PBEsol gives ordered Ge0.25Si0.75 in P3m1 (ε_[0001] = -0.8%, uniaxial) an E_strain of 0.819 meV/atom and a longitudinal stress in uniaxial tension (+) or compression (−) of -1.542 GPa.

r2SCAN+D3(BJ) predicts that Sb2Te3 in R-3m (+1% biaxial strain in the (0001) plane) has an E_strain of 1.463 meV/atom and an average in-plane stress (σ_xx + σ_yy)/2 (tensile > 0) of 0.727 GPa.

PET-OMat-S (machine-learned potential) gives PdPtSn2 in Pmn21 (+1.5% shear strain between [010] and [100]) an E_strain of 0.890 meV/atom and a shearing stress (τ) of 0.960 GPa.

r2SCAN gives chalcopyrite MgSiN2 (biaxially strained by -2.4% in the (001) plane) an E_strain of 7.680 meV/atom and an average in-plane stress (σ_xx + σ_yy)/2 (tensile > 0) of -4.897 GPa.

r2SCAN predicts that TiSiC2 in P3m1 (biaxially strained by -2% in the (0001) plane) has an E_strain of 11.05 meV/atom and an average in-plane stress (σ_xx + σ_yy)/2 (tensile > 0) of -7.375 GPa.

LDA predicts that Ti2ZrS3Se3 in P3m1 (+1.5% uniaxial strain along [1-100]) has an E_strain of 1.645 meV/atom and a longitudinal stress in uniaxial tension (+) or compression (−) of 1.724 GPa.

MACE-MPA-0+D3(BJ) (machine-learned potential) predicts that YSc2N3 in P-3m1 ((0001) in-plane biaxial strain of -2.4%, no out-of-plane cell relaxation) has an E_strain of 21.53 meV/atom and an average in-plane stress (σ_xx + σ_yy)/2 (tensile > 0) of -12.31 GPa.

EAM (force field) predicts that Mo6Al7 in R-3m (+1.6% strain along [11-20], no Poisson relaxation) has an E_strain of 3.434 meV/atom and a longitudinal stress in uniaxial tension (+) or compression (−) of 4.213 GPa.

CHGNet 0.3.0 (machine-learned potential) gives Mg2CdZnO4 in C2/m (+2% biaxial strain in the (100) plane, other dimensions held) an E_strain of 7.635 meV/atom and an average in-plane stress (σ_xx + σ_yy)/2 (tensile > 0) of 5.662 GPa.

PBE gives a free-standing 2D crystal of HfZrSnS6 (under an in-plane biaxial strain of +2.4%) an E_strain of 10.86 meV/atom and an average in-plane stress (tensile positive) of 1.807 N/m.

PET-OMat-S (machine-learned potential) predicts that Ga3V3N8 in Pm (ε_[001] = +1.5%, uniaxial) has an E_strain of 0.925 meV/atom and a longitudinal stress in uniaxial tension (+) or compression (−) of 1.586 GPa.

PET-OMAD-S (machine-learned potential) gives TiGeO4 in Cmmm (+1% biaxial strain in the (010) plane, other dimensions held) an E_strain of 3.767 meV/atom and an average in-plane stress (σ_xx + σ_yy)/2 (tensile > 0) of 6.031 GPa.

SevenNet-0 (machine-learned potential) gives ordered Hf0.5Zr0.5C in R-3m (biaxially strained by -3.6% in the (0001) plane) an E_strain of 48.87 meV/atom and an average in-plane stress (σ_xx + σ_yy)/2 (tensile > 0) of -17.52 GPa.

PBE gives CaCu2O2 in I41/amd (biaxially strained by +2% in the (001) plane) an E_strain of 1.294 meV/atom.

MACE-MPA-0+D3(BJ) (machine-learned potential) gives 1T-HfS2 (ε_[1-100] = -2%, uniaxial) an E_strain of 3.939 meV/atom and a longitudinal stress in uniaxial tension (+) or compression (−) of -2.914 GPa.

PET-MAD-S 1.6 (machine-learned potential) gives ordered Mo0.5W0.5O3 in P4mm (ε_[100] = +3%, uniaxial) an E_strain of 7.882 meV/atom and a longitudinal stress in uniaxial tension (+) or compression (−) of 6.066 GPa.

PET-OMAD-S+D3(BJ) (machine-learned potential) predicts that 21R-SiC (biaxially strained by +1% in the (11-20) plane) has an E_strain of 3.351 meV/atom and an average in-plane stress (σ_xx + σ_yy)/2 (tensile > 0) of 5.206 GPa.

SevenNet-0 (machine-learned potential) gives VCo2NiSi2 in Pmc21 ((001) in-plane biaxial strain of +2.4%, no out-of-plane cell relaxation) an E_strain of 17.92 meV/atom and an average in-plane stress (σ_xx + σ_yy)/2 (tensile > 0) of 9.764 GPa.

PBE predicts that La2WO6 in I-42m (-1% biaxial strain in the (001) plane) has an E_strain of 1.247 meV/atom and an average in-plane stress (σ_xx + σ_yy)/2 (tensile > 0) of -1.204 GPa.

SevenNet-0 (machine-learned potential) gives TaNO in C2/m (-1.5% uniaxial strain along [010], other dimensions held) an E_strain of 3.151 meV/atom and a longitudinal stress in uniaxial tension (+) or compression (−) of -4.936 GPa.

MACE-MPA-0 (machine-learned potential) predicts that Al4PAs2Sb in Pm (+1.6% uniaxial strain along [001]) has an E_strain of 1.741 meV/atom and a longitudinal stress in uniaxial tension (+) or compression (−) of 1.452 GPa.

PBEsol gives CdSnSiGeO7 in P1 (ε_[010] = +2.4%, uniaxial) an E_strain of 2.716 meV/atom and a longitudinal stress in uniaxial tension (+) or compression (−) of 3.074 GPa.

rigid-ion Morse (force field) predicts that ScAlO3 in R3c (+2% strain along [1-100], no Poisson relaxation) has an E_strain of 4.828 meV/atom and a longitudinal stress in uniaxial tension (+) or compression (−) of 7.569 GPa.

PBE+D3(BJ) gives ordered MoS0.25Se1.5Te0.25 in Pm (ε_[010] = +1.5%, uniaxial) an E_strain of 2.205 meV/atom and a longitudinal stress in uniaxial tension (+) or compression (−) of 2.413 GPa.